r2SCAN on HSE06 geometries predicts that Mg on Hf's site next to a vacancy of O in HfO2 (space group Pca21) (charge -1, spin 1/2, on the O site with 3 Hf at a mean 2.10 Å, about C1 symmetry, nucleus: O with 2 Hf at 2.00 to 2.08 Å and 1 Mg at 2.12 Å, 3.18 Å from the atom with the most spin) (remark: the electron may be partly the host's own; the sign means little, as η is near 1) has a quadrupole coupling eQVzz/h of ¹⁷O of 0.92 MHz.